CuAu-ordered GaAlAs2 (P-4m2), Rh on Ga's site, an ordered alloy; r²SCAN; distance between Rh and its nearest neighbor As in the +2 charge state 2.38 Å; rhodium displacement from the lattice site in the +2 charge state 0.07 Å; distance between Rh and its nearest neighbor As in the +1 charge state 2.40 Å; rhodium displacement from the lattice site in the +1 charge state 0.04 Å; distance between Rh and its nearest neighbor As in the -2 charge state 2.42 Å; rhodium displacement from the lattice site in the -2 charge state 0.08 Å